First-principles data

Within PBEsol, arsenic substituting for silicon at the Σ5 (310)[001] symmetric tilt grain boundary in fluorite NiSi2 (one solute atom per 0.92 nm²) (remark: not checked against measurements; the fracture surfaces are metastable; the cut leaves faces that lie above the crystal's plain ones) is found to have a Rice-Wang change in work of separation per solute atom, solute left in its as-cleaved position (negative if embrittling) of -0.44 eV.

Within r2SCAN, interstitial N at the Si-terminated CoSi2(111) ∥ Ta-terminated WC-prototype TaN(0001) coincidence interface (one solute atom per 0.86 nm², matched at 7:12 surface cells, rotated by 10.9°, TaN strained by -2.2% and -2.2%) (remark: this method missed its lab check; an idealized interface, with no sites tried inside the TaN; the conductor would break within itself first) is found to have a free-surface minus interface segregation energy per solute atom (Rice-Wang, negative = embrittling), with the solute on the TaN fracture surface of -1.78 eV and a change in work of separation per unit area, solute on the TaN fracture surface of -0.33 J/m2.

interstitial F at the Σ7 (321)[-111] symmetric tilt grain boundary in CsCl-type RuAl (one solute atom per 1.00 nm²) was studied in PBEsol (remark: not checked against measurements), where its Rice-Wang ΔW_sep per solute, most favorable free-surface site on either side of the fracture (< 0 embrittling) equals -2.97 eV.

Se at the Σ5 (210)[001] symmetric tilt grain boundary in fcc Cu (one solute atom per 0.86 nm²) was studied in r2SCAN (remark: only its sign was checked against measurements), where its Rice-Wang change in work of separation per solute atom, solute left in its as-cleaved position (negative if embrittling) equals -1.62 eV and its change in ideal work of separation per area, solute remaining where cleavage leaves it equals -0.30 J/m2.

Cl substituting for Al at the Σ3 (111)[1-10] symmetric tilt grain boundary in CsCl-type IrAl (one solute atom per 0.62 nm²) was studied in PBEsol (remark: not checked against measurements; the fracture surfaces are metastable), where its Rice-Wang change in work of separation per solute atom, solute left in its as-cleaved position (negative if embrittling) equals -2.79 eV.

Within PBEsol, Si at the Σ13 (510)[001] symmetric tilt grain boundary in bcc Mo (one solute atom per 0.76 nm²) (remark: only its sign in r2SCAN was checked against measurements) is found to have a Rice-Wang ΔW_sep per solute, most favorable free-surface site on either side of the fracture (< 0 embrittling) of -0.73 eV.

θ-CuAl2 with Mn substituted on Al sites at the (112)[1-10] symmetric tilt grain boundary (one solute atom per 0.83 nm²) was studied in RPBE (remark: not checked against measurements; the fracture surfaces are metastable), where its Rice-Wang change in work of separation per solute atom, solute left in its as-cleaved position (negative if embrittling) equals 0.69 eV.

Within RPBE, O at the coincidence interface of Rh(111) with Ti(0001) (one solute atom per 1.00 nm², matched at 16:13 surface cells, rotated by 13.9°, Ti strained by 1.6% and 1.6%) (remark: the same calculation in r2SCAN missed its lab check; an idealized interface, with no sites tried inside the Ti; a lower structure may exist; the conductor would break within itself first) is found to have a Rice-Wang embrittlement energy per solute atom, signed negative for embrittlers and positive for cohesion enhancers, solute ending up on the Ti fracture surface of -1.58 eV.

Within PBEsol, H solute at the Cu(111)∥bcc-Ta(110) CSL interface (one solute atom per 0.78 nm², matched at 14:10 surface cells, rotated by 10.2°, Ta strained by 3.1% and -2.7%) (remark: the same calculation in r2SCAN missed its lab check; an idealized interface, with no sites tried inside the Ta; the conductor would break within itself first) is found to have a Rice-Wang embrittlement energy per solute atom, signed negative for embrittlers and positive for cohesion enhancers, solute ending up on the Cu fracture surface of 0.02 eV.

Within r2SCAN, Th solute atom at the Σ3 (112) symmetric tilt grain boundary about [1-10] in fcc Ir (one solute atom per 0.72 nm²) (remark: only its sign was checked against measurements) is found to have a Rice-Wang change in work of separation per solute atom, solute left in its as-cleaved position (negative if embrittling) of -2.39 eV and a change in ideal work of separation per area, solute remaining where cleavage leaves it of -0.53 J/m2.

Within rev-vdW-DF2, interstitial H at the coincidence interface of Al-terminated θ-CuAl2(001) with two sheets of graphene (one solute atom per 1.08 nm², matched at 3:20 surface cells, rotated by 15°, graphene strained by 3.5% and -0.4%) (remark: the same calculation in r2SCAN missed its lab check; an idealized interface, with no sites tried inside the graphene) is found to have a free-surface minus interface segregation energy per solute atom (Rice-Wang, negative = embrittling), with the solute on the CuAl2 fracture surface of 0.03 eV.

Within r2SCAN, S substituting for Si at the coincidence interface of tetragonal MoSi2(110) with Ru(0001) (one solute atom per 1.24 nm², matched at 7:19 surface cells, rotated by 4.2°, Ru strained by 1.6% and 1.3%) (remark: this method missed its lab check; an idealized interface, with no sites tried inside the Ru; the conductor would break within itself first) is found to have a Rice-Wang embrittlement energy per solute atom, signed negative for embrittlers and positive for cohesion enhancers, solute ending up on the Ru fracture surface of -1.94 eV and a change in work of separation per area for cleavage that leaves the solute on ruthenium of -0.25 J/m2.

Within PBEsol, C substituting for Si at the coincidence interface of tetragonal WSi2(110) with Si-terminated 3C-SiC(111) (one solute atom per 0.71 nm², matched at 4:9 surface cells, rotated by 0.2°, SiC strained by -1.7% and -2.5%) (remark: the same calculation in r2SCAN missed its lab check; an idealized interface, with no sites tried inside the SiC; a lower, rearranged form isn't counted; includes a transfer of charge that parted faces wouldn't have) is found to have a free-surface minus interface segregation energy per solute atom (Rice-Wang, negative = embrittling), with the solute on the SiC fracture surface of -0.38 eV.

Within PBEsol, S substituting for Al at the coincidence interface of NiAl(110) with bcc Ta(110) (one solute atom per 0.70 nm², matched at 2:3 surface cells, rotated by 0°, Ta strained by 0.1% and 0.1%) (remark: the same calculation in r2SCAN missed its lab check; an idealized interface, with no sites tried inside the Ta; the conductor would break within itself first) is found to have a Rice-Wang embrittlement energy per solute atom, signed negative for embrittlers and positive for cohesion enhancers, solute ending up on the Ta fracture surface of -1.68 eV.

Ti substituting for W at the (112)[1-10] symmetric tilt grain boundary in C11b WSi2 (one solute atom per 0.82 nm²) was studied in RPBE (remark: not checked against measurements), where its Rice-Wang ΔW_sep per solute, most favorable free-surface site on either side of the fracture (< 0 embrittling) equals 0.17 eV.

substitutional Cl on the Si site at the Si-terminated CoSi2(111)/Ti(0001) coincidence interface (one solute atom per 0.86 nm², matched at 7:12 surface cells, rotated by 10.9°, Ti strained by -2.2% and -2.2%) was studied in PBEsol (remark: the same calculation in r2SCAN missed its lab check; an idealized interface, with no sites tried inside the Ti; the partner has distorted; the fracture surfaces are metastable; the interface was relaxed in a higher electronic state; the conductor would break within itself first), where its free-surface minus interface segregation energy per solute atom (Rice-Wang, negative = embrittling), with the solute on the CoSi2 fracture surface equals -0.98 eV.